DFT results

Formula	Space group	Case	experimental value	Functional	Calculated bandgap energy [eV]
Ba9Ga4	I4/m	(101)-oriented surface, 10.4 Å slab	-	HISS	0.00
CsRbY2Se4	P-6m2	(11-20)-oriented surface, 6.3 Å slab	-	r2SCAN	1.93
YRuRhSn	F-43m	-	-	rMGGAC	0.00
lithium-intercalated graphite (LiC6)	-	(10-10)-oriented surface, 3.7 Å slab	bulk LiC6 (P6/mmm): band gap 0 eV (a metal, no gap)	LDA	0.00
Nb4AlB	P4/mcc	(101)-oriented surface, 3.9 Å slab	-	vdW-DF2	0.00
RaAg2SnSe4	I222	(010)-oriented surface, 11.3 Å slab	-	HSE06	2.00
CoNi2Al2	I4/mmm	(001)-oriented surface, 7.2 Å slab	-	r2SCAN	0.00
Rb4OBr2	I4/mmm	-	-	WC	0.71
NbCo3Al2	P4/mmm	-	-	r2SCAN	0.00
Cr2TaNbC4	R-3m	(11-20)-oriented surface, 4.6 Å slab	-	HISS	0.00
SrSn2Te3	C2/m	(010)-oriented surface, 20.5 Å slab	-	r²SCAN+SOC	0.21
Ca6Mg2N	Fm-3m	(111) surface, 11.8 Å film	-	HSE06	0.00
Pd7InSb2As2	C2/m	(100) surface, 8.1 Å film	-	HSE06	0.00
Ba3Pd7In2	C2/m	(100)-oriented surface, 9.4 Å slab	-	HSE06	0.00
Mg3PtPd	-	(001) film, about 9 Å thick ({110} on the underlying tetragonal axes), with Li for the outermost Mg	-	HSE06	0.00
MgNi4P2	R-3m	-	-	HSE12	0.00
CaHSBr	P6_3mc	-	-	HSE06	5.36
DyTlSe2	R-3m	-	-	HISS	0.00
Mg2SnSiAs4	I-4	(100)-oriented surface, 12.0 Å slab	-	HSE06	1.46
GdScGe	I4/mmm	(100)-oriented surface, 4.2 Å slab	-	r2SCAN	0.00
TiV5Mo2	I4/mmm	-	-	HISS	0.00
ZrNb4Mn5	P4/mmm	-	-	HSE12s	0.00
YZr3C2S2	P3m1	(11-20)-oriented surface, 8.6 Å slab	-	HSE06	0.00
Ti5Pd	Cmmm	(100)-oriented surface, 8.7 Å slab	-	HSE06	0.00